Mn substituting for Cu at the (101)[010] symmetric tilt grain boundary in θ-CuAl2, one solute atom per 0.92 nm² / RPBE (remark: not checked against measurements; a lower structure of the clean boundary exists) / impurity segregation energy at the most favourable site with respect to a substitutional lattice site in bulk CuAl2 (negative = exothermic) -0.08 eV